Simulation summary

formula; space group; functional; result
GaKGe; P6_3/mmc, no. 194; r²SCAN+rVV10; ΔHf -0.28 eV per atom
MnK3Se4; I-43m, no. 217; r²SCAN; "density 3.27 g/cc; decomposition energy (negative if stable) 134 meV atom⁻¹; cohesive energy 2.98 eV per atom"
Y3Ga4; Cmcm; PBE; "density 5.75 g/cc; decomposition energy (negative if stable) 55 meV atom⁻¹; cohesive energy 3.92 eV per atom; total density of states (TDOS) at EF 0.64 per eV per atom"
Sr4SiI2Br2; C2/m, no. 12; r²SCAN+rVV10; incompressibility 18 GPa